Calculated properties

Crystal	Symmetry	System	Functional	Direction-averaged surface stress (tensile positive) [N/m]
monoclinic YScTe₃(101̄) slab	P2₁/m	top layer Te, then Te and Sc	r²SCAN+rVV10	0.4
tetragonal Tb₂FeGa₈(101) slab	P4/mmm	top layer a half layer of Ga, then Ga and Tb	r²SCAN	1.3
Ni2FeGa	Fm-3m	(110) surface, ending in Ni2FeGa over Ni2FeGa	r²SCAN	3.3
orthorhombic MnIr₆Al₅(001) slab	Cmmm	top layer a half layer of Al, then 3 Ir	r²SCAN	3.1
rhombohedral Mg₄PdAu₃(011̄8) slab	R3̄m	top layer Mg₄PdAu₃, then Mg₄PdAu₃	r²SCAN	1.4
monoclinic C₈HN₄O₂Rb(001) slab	P2₁/c	top layer N, then C	r²SCAN+rVV10	0.1
tetragonal Nb₄FeSi(101) slab	P4/mcc	top layer 2 Nb, then FeSi	r²SCAN	1.9
orthorhombic DyCrB₄(010) slab	Pbam	top layer 2 B, then Dy	r²SCAN	0.2
B19 MgCd(001) slab	-	top layer Cd, then Mg	r²SCAN	0.3
monoclinic Ba₂GaBiP(001) slab	P2₁/m	top layer Ba, then Bi	r²SCAN+rVV10	0.3
orthorhombic Nb₂Si(100) slab	Pnma	top layer a half layer of Si, then Nb	r²SCAN	3.6
tetragonal PrPd₂Si₂(001) slab	I4/mmm	top layer a half layer of Pr, then Si	r²SCAN	1.0
tetragonal CaYAgZn(110) slab	P4mm	top layer CaYAgZn, then CaYAgZn	r²SCAN	0.6
monoclinic V₅S₈(111̄) slab	C2/m	top layer S, then S and V	r²SCAN	0.0
hexagonal AgF(101̄0) slab	P6₃/mmc	top layer a half layer of F, then Ag	r²SCAN	0.5
monoclinic AgCuZrTe₃(401̄) slab	C2/m	top layer Te, then Cu and Te	r²SCAN+rVV10	0.2